r2SCAN on r2SCAN+rVV10 geometries predicts that an O atom (in OH; bonded to H, and to C of the surface; donating an H bond to O) of reacted O3 (split into CH3O (with CH3 from the slab, with no bond to the surface) and O2 (on C and Si)) on amorphous SiO2 with 4.1 Si-CH3 per nm² (coverage 0.69 per nm²) (remark: one small patch, and a learned potential made the glass; other products may be lower) has a ground-state partial charge on O from Bader analysis of -1.21 e, an O Bader charge (core-hole state, incl. hole charge) of -0.75 e and a Bader electrons gained by the adsorbate upon core-hole creation (overestimates the charge transfer) of 0.21.
r2SCAN gives iridium on the hafnium site (IrHf) in monoclinic HfO2 (No. 14) (in the q = -1 charge state) a Bader partial charge q on one oxygen atom lying 5.3 Å from the defect center of -1.29 e and a Bader partial charge q on one oxygen atom lying 5.5 Å from the defect center of -1.30 e.
r2SCAN gives C on Al's site next to C on O's site in alpha-Al2O3 (R-3c) (charge -1) an average Bader charge of 2 O atoms 1.9 Å from the defect center of -1.41 e, a Bader partial charge q on one aluminum atom lying 2.3 Å from the defect center of 2.47 e, a Bader partial charge q on one aluminum atom lying 2.4 Å from the defect center of 2.49 e, a Bader partial charge q on one aluminum atom lying 2.5 Å from the defect center of 2.49 e, an average Bader charge of 3 O atoms 2.7 Å from the defect center of -1.67 e and an average Bader charge of 2 O atoms 2.8 Å from the defect center of -1.66 e.
r2SCAN on r2SCAN+rVV10 geometries predicts that a surface O atom (bonded to Ga and 2 Zn; 2.8 Å below the adsorbate-free surface's top heavy atom) beside intact adsorbed pyridine on OH-terminated amorphous InGaZnO4 (6.9 OH nm⁻²) (surface coverage 0.86 nm⁻²) (remark: one small patch, and a learned potential made the glass; the surface is metastable, as it has a lower form; a bond of the surface opens) has a ground-state partial charge on O from Bader analysis of -1.27 e and an O Bader charge (core-hole state, incl. hole charge) of -0.78 e.